Simulation summary

crystal	space group	theory	remark	energy of mixing from Sc3B5As8 and Sc3B5P8 in the Pm structure [meV/atom]
Sc3B5As4P4	Pm	DFT-r2SCAN	doubtful: it includes the strain energy of another functional's geometry	-5.738